Calculated properties

C7H3N4I (P21, #4) was studied in r2SCAN+rVV10, where its electron mass (at 7° from a) equals 4.6 m_e, its electron mass (at 7° from the normal to the ab plane) equals 12 m_e and its electron mass (along b) equals 17 m_e.

Within r2SCAN+rVV10, Al2 Ba5 Se8 (Cmce, #64) is found to have an electron mass (along b) of 0.63 m_e, an electron mass (along c) of 0.72 m_e and an electron mass (along a) of 4.5 m_e.

Within r2SCAN, Ba2 N8 Si5 (Pmn21, #31) is found to have an electron mass (along c) of 0.64 m_e, an electron mass (along a) of 2.1 m_e and an electron mass (along b) of 4.4 m_e.

Ge2P2S6 (P21/c) was studied in r2SCAN, where its electron mass (at 7° from the normal to the bc plane) equals 0.39 m_e, its electron mass (at 7° from c) equals 2.0 m_e and its electron mass (along b) equals 2.5 m_e.

Sc1 Se4 Tl1 (P4/nbm, #125) was studied in r2SCAN+rVV10, where its electron mass (in the ab plane) equals 0.33 m_e and its electron mass (along c) equals 1.2 m_e.

Cr1 O4 Sr1 (I41/amd, #141) was studied in r2SCAN, where its electron mass (in the ab plane) equals 1.6 m_e and its electron mass (along c) equals 1.6 m_e.

C10H8CoN6O4S2 (P-1, #2) was studied in r2SCAN+rVV10, where its electron mass (at 8° from [1−1−1]) equals 1.4 m_e, its electron mass (at 23° from [11−1]) equals 2.0 m_e and its electron mass (at 16° from a) equals 6.7 m_e.

Cl4 Fr1 Li3 (Cmcm, #63) was studied in r2SCAN, where its electron mass (along c) equals 0.43 m_e, its electron mass (along a) equals 0.43 m_e and its electron mass (along b) equals 0.45 m_e.